First-principles data

At the r2SCAN level, IO9PrV2 (space group Pbcm, #57) (T/K = 600) shows a frequency at 50% cumulative lattice thermal conductivity of 71 cm⁻¹ and a frequency at 90% cumulative lattice thermal conductivity of 558 cm⁻¹.
At the r2SCAN level, BeCd3S4 (space group P-43m, #215) (T/K = 300) shows a frequency at 50% cumulative lattice thermal conductivity of 36 cm⁻¹ and a frequency at 90% cumulative lattice thermal conductivity of 84 cm⁻¹.
At the r2SCAN level, CuGaSTe (space group I2_12_12_1, #24) (T/K = 600) shows a frequency at 50% cumulative lattice thermal conductivity of 36 cm⁻¹ and a frequency at 90% cumulative lattice thermal conductivity of 58 cm⁻¹.
According to r2SCAN, TiMnCoSn (space group F-43m) (at 600 K) has a frequency at 50% cumulative lattice thermal conductivity of 54 cm⁻¹ and a frequency at 90% cumulative lattice thermal conductivity of 147 cm⁻¹.